Cu5Au6Si (Immm) by r2SCAN meta-GGA => electric field gradient Vzz at Si -0.33 ×10²¹ V/m², asymmetry parameter of the electric field gradient at Si 0.71
SbSe (C2/m) by r2SCAN+rVV10 => average atomic basin volume of antimony from Bader analysis 27.5 Å3, average atomic basin volume of selenium from Bader analysis 31.6 Å3
Na4Cd3PuO8 (R-3m) by r2SCAN meta-GGA => me* (DOS) 6.5 m₀, electron effective density of states (Nc) at 300 K 4.2e+20 per cm³, energy separation to the next conduction band of the same spin 0.00 eV, energy separation to the opposite-spin conduction band minimum 0.70 eV, hole mass 8.4 m₀, hole density-of-states effective mass 12 m₀
Ca8IrGa2 (C2/m) by r2SCAN meta-GGA => Ir 5d PDOS per atom integrated over occupied states 8.8, centroid of the occupied Ir 5d PDOS (EF = 0) -1.87 eV, Ga 4s PDOS per atom integrated over occupied states 1.7, centroid of the occupied Ga 4s PDOS (EF = 0) -5.70 eV, Ga 4p PDOS per atom integrated over occupied states 3.7, centroid of the occupied Ga 4p PDOS (EF = 0) -1.07 eV
gadolinium hafnate (C2/m) by r2SCAN shifted to the HSE06 gap => photon energy at which the direct absorption coefficient reaches 1 μm⁻¹ 6.19 eV, calculated absorption threshold measured from the band-gap energy 0.46 eV, photon energy at which the direct absorption coefficient reaches 10 μm⁻¹ 6.51 eV, coefficient of direct absorption for 589 nm light 0.00 per μm, ideal solar cell efficiency η (thickness L = 0.5 μm, direct absorption) 0.0 %
Zn2Al5 (C2/c) by r2SCAN meta-GGA => Zn 3d PDOS per atom integrated over occupied states 9.9, centroid of the occupied Zn 3d PDOS (EF = 0) -7.94 eV, Al 3p PDOS per atom integrated over occupied states 2.3, centroid of the occupied Al 3p PDOS (EF = 0) -4.44 eV
ordered Ba1.5Sr1.5Au2 (Amm2) by r2SCAN meta-GGA => reflectivity for light of wavelength 450 nm 59 %, reflectivity for light of wavelength 550 nm 66 %, reflectivity for light of wavelength 633 nm 63 %, reflectivity for light of wavelength 650 nm 64 %
A15 Nb3Sn (Pm-3n) by r2SCAN meta-GGA => unscreened Drude plasma frequency ħω_p 3.61 eV, first (lowest) plasmon energy 20.12 eV, αs (opaque sample) 40 %, T_vis of a 10 nm film 19 %, average interband contribution to Im(ε) in the 800–2500 nm range 42
Mg2InN (R-3m) by r2SCAN meta-GGA => reflectivity for light of wavelength 450 nm 60 %, reflectivity for light of wavelength 550 nm 67 %, reflectivity for light of wavelength 633 nm 69 %, reflectivity for light of wavelength 650 nm 69 %
Nb2Cr3Mn (P63/mmc) by r2SCAN meta-GGA => free-carrier plasma frequency 1.72 eV, root-mean-square Fermi velocity 1.42 ×10⁵ m/s, product of resistivity and mean free path 25.8 ×10⁻¹⁶ Ω m², lowest Drude plasma frequency 1.62 eV, largest intraband plasma frequency 1.77 eV, resistivity × MFP along the best axis 24.8 ×10⁻¹⁶ Ω m²
Zr3Fe8Ge (R3m) by r2SCAN meta-GGA => Zr-4d N(EF) per eV per Zr atom 0.29, Fe-3d N(EF) per eV per Fe atom 0.32, Ge-4s N(EF) per eV per Ge atom 0.020, Ge-4p N(EF) per eV per Ge atom 0.24
Cu3In2(PO4)4 (P21/c) by r2SCAN meta-GGA => me* (DOS) 10 m₀, electron effective density of states (Nc) at 300 K 8.2e+20 per cm³, energy separation to the next conduction band of the same spin 0.02 eV, hole mass 5.7 m₀, hole density-of-states effective mass 5.5 m₀, effective density of states in the valence band at 300 K 3.2e+20 per cm³
CaAgF5 (P-1) by r2SCAN shifted to the HSE06 gap => long-wavelength index of refraction 1.70, electronic dielectric constant 2.90, n(589 nm) 1.76, static electronic birefringence 0.370, birefringence Δn at 589 nm 0.434, Abbe value 14
C9H17NO3 (P-1) by r2SCAN+rVV10 => electric field gradient Vzz at N -6.30 ×10²¹ V/m², asymmetry parameter of the electric field gradient at N 0.31, abs(CQ) for N 3.11 MHz, maximum nitrogen nuclear quadrupole resonance (NQR) frequency 2.57 MHz
BaAg3F6 (Cmmm) by r2SCAN meta-GGA => me* (DOS) 19 m₀, electron effective density of states (Nc) at 300 K 2.1e+21 per cm³, energy separation to the next conduction band of the same spin 1.56 eV, hole mass 5.7 m₀, hole density-of-states effective mass 8.6 m₀, effective density of states in the valence band at 300 K 6.3e+20 per cm³
Ce3NCl3 (P21/m) by r2SCAN meta-GGA => magnetic moment 0.50 μ_B/atom
ordered SnAs0.5P0.5 (R3m) by r2SCAN meta-GGA => band gap Eg neglecting spin-orbit coupling (r2SCAN) 0.70 eV
NaBiCdO4 (Imma) by r2SCAN shifted to the HSE06 gap => index of refraction along a at a wavelength of 589 nm 2.11, index of refraction along b at a wavelength of 589 nm 1.99, RI at 589 nm (along c) 2.13
Ag2Au5Al (Pbam) by r2SCAN meta-GGA => interband part of Im ε(ω) at a photon energy of 3 eV 6.4, interband part of Im ε(ω) at a photon energy of 5 eV 4.6
Gd5Po2O10Cl3 (C2/m) by r2SCAN meta-GGA => Gd 5d PDOS per atom integrated over occupied states 1.2, occupied Gd 5d band center relative to the valence band maximum -2.30 eV, Gd 4f PDOS per atom integrated over occupied states 7.1, occupied Gd 4f band center relative to the valence band maximum -2.29 eV, Po 6p PDOS per atom integrated over occupied states 1.8, occupied Po 6p band center relative to the valence band maximum -4.09 eV
MnAuS2 (R-3m) by r2SCAN meta-GGA => enthalpy of formation -0.61 eV per atom
Ge3Si2O(PO4)6 (P-31c) by r2SCAN meta-GGA => Ge 4s PDOS per atom integrated over occupied states 0.6, occupied Ge 4s band center relative to the valence band maximum -9.75 eV, Ge 4p PDOS per atom integrated over occupied states 1.0, occupied Ge 4p band center relative to the valence band maximum -6.55 eV, Si 3p PDOS per atom integrated over occupied states 0.9, occupied Si 3p band center relative to the valence band maximum -6.25 eV
C13H9FN2O4 (P21) by r2SCAN+rVV10 => me* (DOS) 7.2 m₀, electron effective density of states (Nc) at 300 K 4.9e+20 per cm³, E_CB2 − E_CB1 0.03 eV, hole mass 25 m₀, hole density-of-states effective mass 12 m₀, effective density of states in the valence band at 300 K 1e+21 per cm³
Sn3As (Pmm2) by r2SCAN+rVV10 => enthalpy of formation 0.03 eV per atom
BaSrLaNbO6 (P222) by r2SCAN meta-GGA => enthalpy of formation -3.27 eV per atom
Ce2P3N7 (C2/c) by r2SCAN meta-GGA => enthalpy of formation -1.23 eV per atom
Pt2PTe2 (P63/mmc) by r2SCAN+rVV10 => electric field gradient Vzz at P 1.15 ×10²¹ V/m², asymmetry parameter of the electric field gradient at P 0.00, electric field gradient Vzz at Te -3.78 ×10²¹ V/m², asymmetry parameter of the electric field gradient at Te 0.00
Ba2Zn3In4Ge (P-4m2) by r2SCAN meta-GGA => resistivity–mean free path product along the worst axis 58.1 ×10⁻¹⁶ Ω m²
barium peroxide (Pnma) by r2SCAN meta-GGA => bulk modulus B0 66 GPa [experiment: BaO2 (I4/mmm): bulk modulus 105 GPa]
BaPd6In4 (P-6m2) by r2SCAN meta-GGA => shear modulus μ 21.1 GPa, elastic modulus 59.3 GPa, Poisson's ratio 0.40, calculated density 9.28 g/cc, bulk modulus 101 GPa, universal anisotropy index A^U 0.19
ordered CoSb0.75As0.25 (Pmm2) by r2SCAN meta-GGA => resistivity–mean free path product along the worst axis 22.9 ×10⁻¹⁶ Ω m²
Sr2RhIrN2 (Pmmm) by r2SCAN meta-GGA => CIELAB lightness 71, CIE 1976 a* coordinate 8, CIELAB yellow-blue coordinate b* 1, CIELAB chroma 8